Q: What does r²SCAN give for AgCuSnTe3 (space group P21/m, monoclinic) (under uniaxial strain of +1.6% in the [100] direction)?
A: The maximum first-shell bond length around tin is 3.087 Å and the ⟨ε_⊥⟩ is -0.311 %.

Q: What does r²SCAN+D3(BJ) give for Hf2Ti2SnS10 (space group C2/m) (at 2 GPa)?
A: The maximum first-shell bond length around tin is 2.573 Å and the volume change is -4.926 %.